DFT-PBEsol gives LiCaBi(100) [Pnma, orthorhombic] (7.7 Å film) an EA of 3.08 eV. DFT-PBEsol gives a (100) film of Rh6CoPt2 (about 11 Å thick (on the ordered crystal's own axes), with Ir for the outermost Rh) a density of states within about 0.2 eV of the Fermi energy of 1.558 states/eV per atom, a spin polarization near the Fermi level of -0.73 % and a maximum spin magnetic moment on a single atom of 1.829 Bohr magnetons.